Computed values

crystal, space group, system, functional, average volume per atom [Å³ per atom]
SrBr2Cl4, Cmce, -, r2SCAN+rVV10, 28.0
AuSn2SiAs3, "P4/mmm, tetragonal", -, r2SCAN+rVV10, 23.2
Al4Ti3O12, "R3m, rhombohedral", NM calculation, r2SCAN+U, 10.1
GaCrGeS5, "P3m1, trigonal", -, r2SCAN+rVV10, 18.6
Y2Si3, "Imm2, orthorhombic", -, DFT-r2SCAN, 21.2
Y3ZrH8, Pm-3m, -, DFT-r2SCAN, 11.0
Sc2WN4, Imma, -, DFT-r2SCAN, 12.4
LaHfO, "P21/m, monoclinic", -, DFT-r2SCAN, 19.0